Calculated properties

Compound & Symmetry & Case & Theory & Remark & Result \\
\hline
CuFeOSe & P3m1 & (11-20) surface, 7.0 Å film & PBE & not the ground state & mean distance to the nearest neighbour 2.039 Å; distance between the film's outermost nuclei 6.551 Å; shortest distance between two atoms 1.855 Å \\
Hf$_3$Sb$_2$S$_3$(10-11) surface & No. 189 & film 10.0 angstroms in thickness & PBEsol & - & mean distance to the nearest neighbour 2.575 Å; distance between the film's outermost nuclei 9.184 Å; shortest distance between two atoms 2.378 Å \\
LaMnSi2 & Cmcm & (001) surface, 6.0 Å film & PBEsol & - & mean distance to the nearest neighbour 2.525 Å; distance between the film's outermost nuclei 4.212 Å; shortest distance between two atoms 2.305 Å \\
vanadium molybdenum nitride (VMoN$_2$) & No. 187 & (11-20) surface, film 5.6 angstroms in thickness & PBE & - & mean distance to the nearest neighbour 2.006 Å; distance between the film's outermost nuclei 4.044 Å; shortest distance between two atoms 1.935 Å \\
ordered GaSb$_{0.25}$As$_{0.75}$ & No. 215 & - & LDA & - & mean distance to the nearest neighbour 2.467 Å; lattice constant a 5.728 Å; mean distance from Sb to its 4 nearest neighbours 2.564 Å; mean distance from As to its 4 nearest neighbours 2.453 Å \\
zinc-blende cadmium monosulfide(110) surface & No. 216 & film 12.4 angstroms in thickness & PBE & - & mean distance to the nearest neighbour 2.523 Å; distance between the film's outermost nuclei 10.80 Å; shortest distance between two atoms 2.487 Å \\
Co2NiSi6 & I4/mmm & (100) surface, 7.6 Å film & PBE & doubtful: the cells may differ in a second way, such as a distortion that only some of them made, so their differences needn't come from the stated change & mean distance to the nearest neighbour 2.315 Å; distance between the film's outermost nuclei 6.056 Å; shortest distance between two atoms 2.264 Å \\
rock-salt PbSe & Fm-3m & (110) surface, 8.6 Å film & PBEsol & - & mean distance to the nearest neighbour 2.843 Å; distance between the film's outermost nuclei 6.310 Å; shortest distance between two atoms 2.837 Å \\
Ta$_2$VCN$_2$(010) surface & No. 38 & film 9.0 angstroms in thickness & PBE & - & mean distance to the nearest neighbour 1.972 Å; distance between the film's outermost nuclei 7.769 Å; shortest distance between two atoms 1.868 Å \\
rutile-type iridium(IV) oxide(100) surface & - & film 6.7 angstroms in thickness & PBEsol & - & mean distance to the nearest neighbour 1.951 Å; distance between the film's outermost nuclei 6.514 Å; shortest distance between two atoms 1.947 Å \\
rhombohedral chromic chloride & No. 148 & sheet, N = 2 layers & r²SCAN+rVV10 & - & mean distance to the nearest neighbour 2.346 Å; height between the outermost atoms 8.438 Å; mean spacing of the layers 5.769 Å \\
titanium chromium telluride (TiCrTe$_4$) & No. 12 & sheet, N = 2 layers & rev-vdW-DF2 & - & mean distance to the nearest neighbour 2.712 Å; height between the outermost atoms 10.15 Å; mean spacing of the layers 6.656 Å \\
strontium bismuth antimonide (Sr$_4$BiSb) & No. 107 & (100) surface, film 7.5 angstroms in thickness & PBEsol & - & mean distance to the nearest neighbour 3.374 Å; distance between the film's outermost nuclei 6.313 Å; shortest distance between two atoms 3.204 Å \\
GaSe & P63/mmc & (11-20) surface, 9.6 Å film & PBE & - & mean distance to the nearest neighbour 2.693 Å; distance between the film's outermost nuclei 7.634 Å; shortest distance between two atoms 2.551 Å \\
rhombohedral elemental bismuth(10-11) surface & No. 166 & film 15.1 angstroms in thickness & PBE & - & mean distance to the nearest neighbour 3.112 Å; distance between the film's outermost nuclei 13.36 Å; shortest distance between two atoms 3.110 Å \\
L11 NiCu(11-20) surface & - & film 6.2 angstroms in thickness & PBEsol & - & mean distance to the nearest neighbour 2.390 Å; distance between the film's outermost nuclei 4.903 Å; shortest distance between two atoms 2.330 Å \\